First-principles data

## amorphous form of InGaZnO4, O atom (bonded to 1 Ga and 3 Zn at 1.84 to 2.05 Å), defect-free, quenched sample 8
r2SCAN results
remark: such values missed their lab check; a learned potential made the glass
quadrupole coupling C_Q of ¹⁷O: -2.44 MHz
field-gradient asymmetry η: 0.59

## amorphous indium gallium zinc oxide with an atomic ratio of In:Ga:Zn = 5:1:3, O atom (bonded to 2 In and 2 Zn; 3.12 Å from the defect) at interstitial H (charge +1; as a hydroxyl; nearest metals In at 2.5 Å, In at 2.7 Å, Zn at 2.8 Å, In at 2.9 Å and In at 3.0 Å)
r2SCAN results
remark: such values missed their lab check; a learned potential made the glass; the sign means little, as η is near 1
quadrupole coupling C_Q of ¹⁷O: 3.12 MHz
field-gradient asymmetry η: 0.92

## amorphous indium gallium zinc oxide with an atomic ratio of In:Ga:Zn = 10:1:1, O atom (bonded to 2 In and 1 Ga; 2.94 Å from the defect) at an O vacancy holding one H (charge -1; as H on metal; the missing O was bonded to 3 In; nearest metals Ga at 1.6 Å, In at 2.1 Å, In at 2.1 Å, In at 2.2 Å and In at 3.9 Å)
HSE06 on r²SCAN geometries results
remark: such values missed their lab check; a learned potential made the glass; it may ionize in a larger cell; metals trap two of the electrons, and in HSE06 such forms are almost never as stable as charge +1
quadrupole coupling C_Q of ¹⁷O: 4.28 MHz

## amorphous form of Ga2O3, O atom (bonded to 3 Ga; 3.12 Å from the defect) at an O vacancy holding one H (charge -1; as H on metal; the missing O was bonded to 3 Ga; nearest metals Ga at 1.3 Å, Ga at 1.6 Å, Ga at 2.6 Å, Ga at 3.5 Å and Ga at 3.5 Å)
LAK on r²SCAN geometries results
remark: such values missed their lab check; a learned potential made the glass; metals trap two of the electrons, and in HSE06 such forms are almost never as stable as charge +1
quadrupole coupling C_Q of ¹⁷O: 4.51 MHz

## amorphous In2O3, O atom (bonded to 3 In; 2.75 Å from the defect) at an O vacancy holding one H (charge +1; as H on metal; the missing O was bonded to 3 In; nearest metals In at 2.1 Å, In at 2.3 Å, In at 3.1 Å, In at 3.7 Å and In at 3.9 Å)
LAK on r²SCAN geometries results
remark: such values missed their lab check; a learned potential made the glass; includes a lasting rearrangement of the glass
quadrupole coupling C_Q of ¹⁷O: 3.73 MHz